Simulation summary

Formula, Symmetry, Theory, Nearest neighbours (Cr–I) [Å], Nearest neighbours (Na–I) [Å], Nearest neighbours (Cs–I) [Å]
Cs₂NaCrI₆, P3̄m1, r²SCAN+U+rVV10, 2.78, 3.06, 4.02